Computed values

Crystal & Case & Functional & Remark & Result \\
\hline
BP (F-43m) with Si on 3.12% of the B sites (1.3×10²¹ cm⁻³) & periodic array of neutral dopants, at the undoped r2SCAN lattice, no spin-orbit coupling & LAK on r2SCAN geometries & the same calculation in HSE06 missed its lab check & height of the Fermi level above the valence band top 1.979 eV; m*$_e$,opt 0.425 m_0; ħω_p 2.08 eV \\
Zn2SnO4 (P4122) with Zr on 6.25% of the Zn sites (1.5×10²¹ cm⁻³) & periodic array of neutral dopants, site beside 6 O, at the undoped r2SCAN lattice, site symmetry 2, no spin-orbit coupling & r2SCAN meta-GGA & the same calculation in HSE06 missed its lab check; another form is close in energy, and other methods may prefer it & height of the Fermi level above the valence band top 3.842 eV; increase in the optical gap ΔE$_g$,opt 1.836 eV; m*$_e$,opt 0.658 m_0; ħω_p 2.54 eV \\
BAs:S (F-43m, [S] = 2.3×10²¹ cm⁻³, 6.25% of the As sublattice) & non-SOC calculation, ordered array of neutral impurities, host at its undoped r2SCAN lattice constants & TASK on r2SCAN geometries & the same calculation in HSE06 missed its lab check; the Fermi level is uncertain & height of the Fermi level above the valence band top 2.005 eV \\
2H-CdSe (P6₃mc) doped with Al at 6.25% of the Cd sites (1.1×10²¹ Al per cm³) & without spin-orbit coupling, r2SCAN+rVV10 cell size and shape kept as before doping, periodically spaced neutral dopants & TASK on r2SCAN geometries & the same calculation in HSE06 missed its lab check; the Fermi level is uncertain & height of the Fermi level above the valence band top 3.301 eV; increase in the optical gap ΔE$_g$,opt 1.270 eV \\